DFT results

[PBE] AgP₂BiTe₆, 2D sheet: minimum optical phonon frequency ω_min at the Γ point (imaginary modes negative) = 21.13 1/cm
[r2SCAN] ordered W₀.₅Mo₀.₅Te₂, 2D sheet, +1.6% biaxial strain in its plane: minimum optical phonon frequency ω_min at the Γ point (imaginary modes negative) = 71.94 1/cm